Computed values

Within HISS, Cl at an O vacancy near the interface of a HfO2/SiO2 stack on Si(001) (located 0.1 Å into the amorphous SiO2 film from interface 1, the upper (001) silicon surface) (remark: one site in one model; one charge is only metastable; the passivant doesn't stay bonded at the defect; its depth differs with its charge; the same calculation in HSE06 missed its lab check) is found to have a Fermi energy relative to the Si VBM at which charge states +1 and -1 are equally stable of -0.41 eV.